Formula	Case	Method	Hirshfeld charge of the reacting Zr atom (at the transition state) [e]	Change in the cell's outward dipole (with the products adsorbed, from the surface before the step) [e Å]
bare β-Si3N4(0001)	reaction ZrCp(NMe2)3 → Zr(C5H5)(NMe2)2* + NMe2* (dissociative adsorption), computational cell spanning 1.50 nm^2	r²SCAN+rVV10	0.99	1.60